DFT results

PBEsol run on amorphous SiO2 with 4.1 OH per nm², band of the antisymmetric C-H stretch of CH3 bonded to N (mixed with the symmetric C-H stretch of CH3 bonded to C; antisymmetric C-H stretch of CH2 bonded to C and N; the lower in wavenumber of 2 such; one mode per cell) at the reacting site after the step (O)2Hf(NEtMe)2* + H2O → (O)2Hf(NEtMe)(OH)* + HNEtMe (earlier: Hf(NEtMe)4 binds at O-H and loses NEtMe as HNEtMe, then the grafted group loses NEtMe as HNEtMe to another O-H), 1.5 nm² cell (remark: not checked against measurements; one small patch, and a learned potential made the glass; the product may have lower forms) finished: integrated IR absorption intensity per cell, polarised along the surface normal = 5.6 km/mol